Computed values

Cs2GeI3Cl (#36) by r2SCAN+rVV10 -> enthalpy of formation -1.33 eV atom⁻¹
BaNiSn3 (Pm-3m) by r2SCAN+rVV10 -> enthalpy of formation -0.24 eV atom⁻¹
cesium copper selenide (CsCu2Se2) (#25) by r²SCAN -> enthalpy of formation -0.54 eV atom⁻¹
Rb2BiSe6 (R-3) by r2SCAN+rVV10 -> enthalpy of formation -0.60 eV atom⁻¹
ScZrH3 (R-3m) by r²SCAN -> enthalpy of formation -0.60 eV atom⁻¹
Rb3BN2 (Pnnm) by r2SCAN+rVV10 -> enthalpy of formation -0.54 eV atom⁻¹
strontium uranium oxide (Sr3UO6) (#146) by r²SCAN -> enthalpy of formation -3.32 eV atom⁻¹ [expt.: Sr3UO6 (P21): formation enthalpy = -3255.4 kJ/mol (298 K, from dissolution in 5.075 M HCl, solution calorimetry)]
lithium nickel iron oxide (LiNi2FeO4) (#139) by r2SCAN+U -> enthalpy of formation -1.58 eV atom⁻¹
LaNiGe2Si (Imm2) by r²SCAN -> enthalpy of formation -0.63 eV atom⁻¹
Cs3ZnAsO (P63mc) by r²SCAN -> enthalpy of formation -0.86 eV atom⁻¹
MgIBr (#156) by r2SCAN+rVV10 -> enthalpy of formation -1.44 eV atom⁻¹
NaAgIn4Pb (P4/mmm) by r2SCAN+rVV10 -> enthalpy of formation -0.09 eV atom⁻¹
Mg3NF3 (#221) by r2SCAN+rVV10 -> enthalpy of formation -2.85 eV atom⁻¹
Be8B3 (I4/mmm) by r²SCAN -> enthalpy of formation 0.23 eV atom⁻¹
NbMoSeS2 (#2) by r²SCAN -> enthalpy of formation -0.99 eV atom⁻¹
La3Sn intermetallic (#221) by GGA-PBE -> enthalpy of formation -0.48 eV atom⁻¹